Calculated properties

## Al₁₃Ge₂P₁₀Sb₅ (No. 1), middle pair
GGA-PBEsol results
defect–defect interaction energy (negative if attractive): -0.273 eV

## Ta₈NiB₆ (No. 38), middle pair
r2SCAN+SOC results
remark: doubtful: it includes the strain energy of another functional's geometry
defect–defect interaction energy (negative if attractive): -0.708 eV

## LaMo₁₁Ir₄ (No. 1), distant dopant pair
optB88-vdW results
remark: doubtful: it includes the strain energy of another functional's geometry
defect–defect interaction energy (negative if attractive): -0.855 eV

## Y₇Sc₇Te₂Se₁₂ (No. 1), near pair
optB88-vdW results
remark: doubtful: it includes the strain energy of another functional's geometry
defect–defect interaction energy (negative if attractive): -0.025 eV

## Ga₁₉Sn₂P₁₅Sb₆ (No. 8), middle pair
PBE0 results
remark: doubtful: it includes the strain energy of another functional's geometry
defect–defect interaction energy (negative if attractive): -0.328 eV

## Ca₂Hf₂Ge₂O₉Cl (No. 1), distant dopant pair
GGA-PBEsol results
remark: doubtful: the cells may differ in a second way, such as a distortion that only some of them made, so their differences needn't come from the stated change
defect–defect interaction energy (negative if attractive): -1.960 eV

## Ga₇Al₇O₁₂F₂ (No. 2), middle pair
r²SCAN results
remark: doubtful
defect–defect interaction energy (negative if attractive): -0.149 eV

## LaZr₇Si₄ (No. 5), middle pair
HSE results
remark: doubtful: it includes the strain energy of another functional's geometry
defect–defect interaction energy (negative if attractive): -0.132 eV

## GaSn₇Si₆Ge₁₀ (No. 1), distant dopant pair
PET-OMAD-S (machine-learned potential) results
remark: doubtful: the cells may differ in a second way, such as a distortion that only some of them made, so their differences needn't come from the stated change
defect–defect interaction energy (negative if attractive): 0.104 eV

## Hf9BiSi5 (C2/m), far pair
HISS results
remark: doubtful: it includes the strain energy of another functional's geometry
defect–defect interaction energy (negative if attractive): -0.052 eV

## Y3Sc2AlPN5 (P1), close pair
MS0 results
remark: doubtful: it includes the strain energy of another functional's geometry
defect–defect interaction energy (negative if attractive): -0.509 eV

## Ga₅SnP₂As₂Sb₂ (No. 8), middle pair
DFT-LDA results
remark: doubtful: it includes the strain energy of another functional's geometry
defect–defect interaction energy (negative if attractive): -0.027 eV

## Y₂Sc₂CdIn₁₁ (No. 8), near pair
HISS results
remark: doubtful: it includes the strain energy of another functional's geometry
defect–defect interaction energy (negative if attractive): -0.121 eV

## Hf2W10Mo9C21 (P3), middle pair
r2SCAN+SOC results
remark: doubtful: it includes the strain energy of another functional's geometry
defect–defect interaction energy (negative if attractive): 0.190 eV

## Ga₉Al₁₆Pb₂P₁₈As₉ (No. 44), middle pair
GGA-PBEsol results
remark: doubtful: the cell, or its vacuum, may be too small for this result
defect–defect interaction energy (negative if attractive): -0.126 eV

## Mg₅InY₈Ga₂ (No. 65), near pair
PET-OMAD-S (machine-learned potential) results
defect–defect interaction energy (negative if attractive): 0.121 eV

## Nb9AlB17 (C2/m), close pair
SevenNet-0 (machine-learned potential) results
defect–defect interaction energy (negative if attractive): 0.222 eV

## RuSi₇Ge₈ (No. 8), near pair
MACE-MPA-0 (machine-learned potential) results
defect–defect interaction energy (negative if attractive): -0.494 eV

## LiHg₁₁Se₆Te₆ (No. 1), distant dopant pair
MACE-MPA-0+D3(BJ) (machine-learned potential) results
defect–defect interaction energy (negative if attractive): 0.486 eV

## YTa7Se4 (Amm2), middle pair
rev-vdW-DF2 results
remark: doubtful: it includes the strain energy of another functional's geometry
defect–defect interaction energy (negative if attractive): 0.067 eV

## Au3Cu12Zn10Ag2 (C2/m), close pair
HSE results
remark: doubtful: it includes the strain energy of another functional's geometry
defect–defect interaction energy (negative if attractive): 0.058 eV

## Ti₃Sn₆S₆P₂Se₁₀ (No. 8), middle pair
HSE06+D3(BJ) results
remark: doubtful: it includes the strain energy of another functional's geometry
defect–defect interaction energy (negative if attractive): -0.396 eV

## Pd3Nb6S16Br2 (P1), far pair
optB88-vdW results
remark: doubtful: it includes the strain energy of another functional's geometry
defect–defect interaction energy (negative if attractive): -0.243 eV

## Sr₂In₄O₇N (No. 28), middle pair
PET-OMat-S+D3(BJ) (machine-learned potential) results
remark: doubtful: a label or description may not fit the structure that was computed
defect–defect interaction energy (negative if attractive): -0.010 eV